{"compound": "K₂Ta₃Re₃Se₆", "space_group": "P-6", "method": "r²SCAN+rVV10", "formation enthalpy [eV per atom]": -0.75}
{"compound": "Cs₂AuSn", "space_group": "F-43m", "system": "NSP calculation", "method": "DFT-r2SCAN", "formation enthalpy [eV per atom]": -0.29}
{"compound": "Cs₂NaAlF₆", "space_group": "Fm-3m", "method": "r²SCAN+rVV10", "formation enthalpy [eV per atom]": -3.49}
{"compound": "FeVO₃", "space_group": "P6₃/mmc", "method": "r²SCAN+rVV10", "formation enthalpy [eV per atom]": -2.10}
{"compound": "LiAgBa2Br6", "space_group": "C2/m", "method": "BEEF-vdW", "formation enthalpy [eV per atom]": -1.77}
{"compound": "CuGaTeI", "space_group": "P3m1", "method": "r²SCAN+rVV10", "formation enthalpy [eV per atom]": -0.29}
{"compound": "LuInTe2", "space_group": "R-3m", "method": "r²SCAN+rVV10", "formation enthalpy [eV per atom]": -1.06}
{"compound": "Li₂Cd₂Se₃", "space_group": "P-4m2", "system": "NSP calculation", "method": "DFT-r2SCAN", "formation enthalpy [eV per atom]": -1.03}
{"compound": "KBPO₄F", "space_group": "Cc", "method": "DFT-r2SCAN", "formation enthalpy [eV per atom]": -2.65}
{"compound": "Ba₂Sr₄₈Zn₂₁", "space_group": "P2/m", "method": "DFT-r2SCAN", "formation enthalpy [eV per atom]": -0.09}
{"compound": "CsBiHf₂O₆", "space_group": "Pmc2₁", "method": "DFT-PBEsol", "formation enthalpy [eV per atom]": -2.66}
{"compound": "LiC₃I", "space_group": "P-3", "method": "r²SCAN+rVV10", "formation enthalpy [eV per atom]": -0.52}
{"compound": "LaNi2Sn2", "space_group": "I4/mmm", "method": "DFT-r2SCAN", "formation enthalpy [eV per atom]": -0.46}
{"compound": "Cs5AuSe2", "space_group": "P4/nmm", "method": "DFT-r2SCAN", "formation enthalpy [eV per atom]": -1.04}
{"compound": "Li₆PdBr₈", "space_group": "I4/mmm", "system": "NSP calculation", "method": "r²SCAN+rVV10", "formation enthalpy [eV per atom]": -1.44}
{"compound": "CrRu₃", "space_group": "P6₃/mmc", "method": "DFT-r2SCAN", "formation enthalpy [eV per atom]": 0.04}